First-principles data

At the RPBE level, P-for-Al substitution at the Σ5 (310)[001] symmetric tilt grain boundary in IrAl of CsCl type (one solute atom per 0.85 nm²) (remark: not checked against measurements) shows an E_seg at the most stable segregation site, relative to a substitutional site in bulk IrAl (negative if bound) of -1.87 eV.